Calculated properties

SnPt2SeS2 (C2/m); DFT (r2SCAN); average first-shell bond length around the Pt site: 2.480 angstrom
HfZr2Pt4As4 (Pm); DFT (r2SCAN); average first-shell bond length around the Pt site: 2.798 angstrom
Pt₅CoCu₄Bi₂ (Cm); DFT (PBEsol); average first-shell bond length around the Pt site: 2.763 angstrom